Calculated properties

At the DFT-PBE level, Ga2Al2As3Bi in Pm shows a lattice constant a of 7.255 angstrom, a b-axis lattice constant of 4.174 angstrom and a lattice constant c of 7.274 angstrom.
According to DFT-PBEsol, an oxygen atom occupying a nitrogen lattice site (O(N)) (next to 1 Al and 3 Ga) in AlGa2N2As in No. 156 (12.5% O) (remark: doubtful) has a density of states within about 0.4 eV of the Fermi energy of 0.197 states/eV per atom.